Simulation summary

According to HSE, a pair made of Ge substituting for Si and Hf substituting for Si (GeSi–HfSi) in β-silicon nitride (charge -1, spin 1/2, about C1 symmetry, nucleus: Si with 4 N at 1.65 to 1.75 Å, 3.06 Å from the atom with the most spin) (remark: this charge is never the stable one; the isotropic part lacks core polarization) has an isotropic part of the ²⁹Si hyperfine tensor of -61.1 MHz and an anisotropic part b of the silicon-29 hyperfine interaction (where A∥ = a + 2b) of -2.97 MHz.
According to r2SCAN on HSE06 geometries, a Si self-interstitial (Si_i) in 3C-silicon carbide (space group F-43m) (3C polytype, charge +3, spin 1/2, about C3v symmetry, nucleus: Si with 4 C at 1.81 to 2.01 Å and 1 Si at 2.40 Å, 2.4 Å from the atom with the most spin, mean of 3 alike) (remark: the cell is far too small for this state; the isotropic part lacks core polarization) has an isotropic part of the ²⁹Si hyperfine tensor of -9.27 MHz and an anisotropic part b of the silicon-29 hyperfine interaction (where A∥ = a + 2b) of -2.95 MHz.
According to DD-PBE0 on HSE06 geometries, a pair made of Zn at a substitutional site and an interstitial Ni atom (Zn_Si–Ni_i) in diamond cubic silicon (space group Fd-3m) (charge 0, spin 1, about C3v symmetry, nucleus: Si with 4 Si at 2.36 to 2.37 Å, 2.97 Å from the atom with the most spin, mean of 3 alike) (remark: the ground state is unsure; the isotropic part lacks core polarization) has an isotropic part of the ²⁹Si hyperfine tensor of -8.30 MHz and an anisotropic part b of the silicon-29 hyperfine interaction (where A∥ = a + 2b) of -0.64 MHz.
At the PBEsol on HSE06 geometries level, an interstitial Mn atom (Mn_i) in zinc-blende Si0.5Ge0.5 (an ordered alloy, charge +2, spin 5/2, about Td symmetry, nucleus: Si with 4 Ge at 2.40 Å, 4.63 Å from the atom with the most spin, mean of 12 alike) (remark: the isotropic part lacks core polarization) shows an isotropic part of the ²⁹Si hyperfine tensor of -1.69 MHz and an anisotropic part b of the silicon-29 hyperfine interaction (where A∥ = a + 2b) of -0.24 MHz.
According to PBEsol on HSE06 geometries, a pair made of C substituting for N and C substituting for N (CN–CN) in disilicon dinitride oxide (Si2N2O) (space group Cmc21) (charge -1, spin 1/2, about C1 symmetry, nucleus: Si with 1 O at 1.64 Å, 2 N at 1.72 to 1.73 Å and 1 C at 1.79 Å, 1.79 Å from the atom with the most spin) (remark: the isotropic part lacks core polarization) has an isotropic part of the ²⁹Si hyperfine tensor of 23.3 MHz and an anisotropic part b of the silicon-29 hyperfine interaction (where A∥ = a + 2b) of -1.35 MHz.
At the HSE level, a pair made of Ga substituting for Si and Mg substituting for Si (GaSi–MgSi) in α-quartz silica (charge 0, spin 1/2, about C1 symmetry, nucleus: Si with 4 O at 1.58 to 1.72 Å, 2.42 Å from the atom with the most spin) (remark: the isotropic part lacks core polarization) shows an isotropic part of the ²⁹Si hyperfine tensor of 12.2 MHz and an anisotropic part b of the silicon-29 hyperfine interaction (where A∥ = a + 2b) of -0.65 MHz.